cubic Al (Fm-3m), unsupported nanowire of diameter 1 nm with its axis along [110], made, 14 atoms per repeat; RPBE on rescaled r2SCAN geometries; Fermi-level DOS per atom 0.611 states/(eV atom)
Ir (Fm-3m), free-standing 0.77 nm thick (100) film, 4 atomic layers, with 6.7 N atoms/nm² adsorbed in an ordered layer on the top face; r²SCAN; DOS at EF per conductor atom 0.959 states/(eV atom)
hexagonal Ru (P6_3/mmc), nitrogen atoms inserted at random interstitial positions, 12.0 per 100 lattice sites; r2SCAN on PBEsol geometries; Fermi-level DOS per atom 0.85 states/(eV atom)
orthorhombic PtSi (Pnma), substrate-free layer, 0.6 nm thick, parallel to the (001) plane, 8 atomic layers, both faces Si-terminated and cut 0.66 Å above the next Pt layer; RPBE on rescaled r2SCAN geometries; Fermi-level DOS per atom 0.451 states/(eV atom)